{"formula": "low-density a-InGaZnO4 model with ρ = 5.53 g·cm⁻³", "case": "O atom (bonded to 3 In and 1 Zn at 2.15 to 2.19 Å), pristine, quenched model 8", "xc": "LAK on r2SCAN geometries", "remark": "such values missed their lab check; a learned potential made the glass", "electric quadrupole coupling constant C_Q of the O-17 nucleus [MHz]": 4.32}
{"formula": "a-In–Ga–Zn–O with cation ratio In:Ga:Zn = 1:3:2", "case": "O atom (bonded to 3 Ga; 3.58 Å from the defect) at interstitial H (charge -1; as a hydroxyl; nearest metals Ga at 2.3 Å, Zn at 2.5 Å, Ga at 2.8 Å, Zn at 2.8 Å and Ga at 2.9 Å)", "xc": "LAK on r2SCAN geometries", "remark": "such values missed their lab check; a learned potential made the glass; metals trap two of the electrons, and in HSE06 such forms are almost never as stable as charge +1; the sign means little, as η is near 1", "electric quadrupole coupling constant C_Q of the O-17 nucleus [MHz]": 3.55}
{"formula": "an In dangling bond (backed by two P and one O) near the interface of Al2O3 on In-terminated InP(001)", "case": "0.5 Å into the InP from interface 1, the upper cation-terminated (001) face of InP against Al2O3, total charge +1, reaction: In-H + H in a bond of the channel → bare In + H2", "xc": "r2SCAN + transition-state theory with a kT/h prefactor", "remark": "one path at one site in one model; the bonds that change differ from those named; an end point may not be fully relaxed; the path dips below its start; not checked against measurements", "log10(kf/s⁻¹) with zero-point energy correction at 125 °C": -0.3, "log10(kf/s⁻¹) with zero-point energy correction at 400 °C": 5.3}
{"formula": "SiCl3F(ads) → SiCl3(ads) + F(ads) on CoSi(100) with mixed Co/Si termination", "xc": "harmonic transition-state theory on RPBE//rev-vdW-DF2", "remark": "DFT didn't follow the whole path", "log10 of the reverse reaction rate per site in s⁻¹ at unit coverages and 300 °C": 2.7, "log10 of the reactive uptake coefficient per gas-surface collision at T = 300 °C": -10.8}
{"formula": "silver diffusion in bulk face-centered cubic copper", "xc": "RPBE", "remark": "the same calculation in r2SCAN missed its lab check", "ΔE_sub of Ag relative to the most stable Ag state there [eV]": 0.00, "relative stability of the Ag_Cu–V_Cu pair (energy above the most stable Ag state there) [eV]": 0.87}
{"formula": "RP Ca2ZrO4", "case": "(001) film under -2% biaxial strain, Pbca", "xc": "r2SCAN+rVV10", "remark": "not checked against measurements", "effective co-ordination number of zirconium": 6, "maximum displacement d_max of Zr from its ideal site [Å]": 0.00, "maximum displacement d_max of O from its ideal site [Å]": 0.62}
{"formula": "silicon-I", "case": "Sn_Si-In_Si associate, charge 0, spin 1/2, about C3v symmetry, nucleus: Si with 4 Si at 2.35 to 2.36 Å, 5.86 Å from the atom with the most spin, mean of 3 alike", "xc": "r2SCAN on HSE06 geometries", "net spin within the atom's Voronoi cell [electrons]": 0.015}
{"formula": "the reaction Ir(CH3C(O)CC(CH3)O)(C2H4)2* → Ir(C2H4)2* + CH3C(O)CC(CH3)O* on Ir(211)", "xc": "r2SCAN+rVV10//rev-vdW-DF2", "remark": "the same calculation in rev-vdW-DF2 missed its lab check", "Ea from the adsorbed reactant [eV]": 0.27}
{"formula": "zircon-type hafnium silicate", "case": "P_Si-N_O associate, charge -2, Cs symmetry, local vibrational mode: the highest of 3, mainly a stretch of P-N", "xc": "r2SCAN", "remark": "its lab check passed, but had no case like this; may lie within the host's longitudinal optical band", "ω_harm [cm^-1]": 1174, "harmonic vibrational frequency with the defect's ¹⁴N replaced by ¹⁵N [cm^-1]": 1153}
{"formula": "gas-phase dissociative ionization e⁻ + ScCl3(SMe2) → ScCl2(SMe2) + Cl⁺ + 2 e⁻", "xc": "r2SCAN-D4//ωB97X-D3(BJ)", "remark": "not checked against measurements", "thermodynamic threshold energy at 0 K [eV]": 18.43}
{"formula": "zero-bias junction of FE Hf0.5Zr0.5O2(001) (Pca2_1) with Ti-terminated TiN(111) on both sides", "case": "8 cation planes thick, ordered alloy, rock-salt TiN strained to fit the film, abrupt single-domain model, polarization counted from cubic fluorite, with 1/2 F added for each outermost cation at its top interface, polarized away from the top interface, at the interface that the polarization points toward", "xc": "r2SCAN+rVV10", "remark": "not checked against measurements; the film reconstructed here", "surface density of contacts between the film's Zr and the electrode's Ti [per nm²]": 13.9, "minimum distance between Zr in the film and Ti in the electrode [Å]": 2.87, "average Zr–Ti contact length (Zr in the film, Ti in the electrode) [Å]": 3.37}
{"formula": "Ru self-adatom on Ru(0001)", "xc": "PBEsol", "remark": "the same calculation in r2SCAN+rVV10 missed its lab check on barriers; functionals disagree on its spin", "activation energy for adatom hopping along the easiest direction [eV]": 0.582}
{"formula": "gas-phase reaction YCp2(OH) → YCp2 + OH", "xc": "CCSD(T)//PBE0-D3(BJ)", "remark": "not checked against measurements; the program warned about an electronic state", "bond dissociation energy at 298 K (as an enthalpy) [kJ mol⁻¹]": 530.4}
{"formula": "dimolybdenum carbide (Mo2C)", "sg": "Pbcn, no. 60", "case": "Cu_Mo, chemical potentials bounded by the elemental phases or spontaneous vacancy formation, competing compounds not considered", "xc": "r2SCAN", "remark": "not checked against measurements", "dissolution energy of Cu from bulk Cu (Mo-rich) [eV]": 1.65, "dissolution energy of Cu from bulk Cu (C-rich) [eV]": 1.39}
{"formula": "dinickel silicide (Ni2Si)", "sg": "Pnma, no. 62", "case": "neutral V_Ni, lowest-energy Ni site, referenced to elemental Ni", "xc": "r2SCAN", "remark": "not checked against measurements", "formation enthalpy [eV]": 1.18}
{"formula": "the gas-phase reaction ReO3Et → ReO3 + Et", "xc": "a collision-limit estimate on CCSD(T)//PBE0-D3(BJ)", "remark": "not checked against measurements", "common logarithm of an upper bound on the high-pressure-limit rate constant in s⁻¹ at 200 °C": -16.0, "common logarithm of an upper bound on the high-pressure-limit rate constant in s⁻¹ at 300 °C": -9.8, "common logarithm of an upper bound on the high-pressure-limit rate constant in s⁻¹ at 400 °C": -5.5}